LaBSiO5 stillwellite [P31] was studied in DD-RSH-CAM, where its calculated widest DOS gap near the Fermi level E_F equals 9.156 eV and its calculated energy gap between occupied and unoccupied states equals 9.156 eV.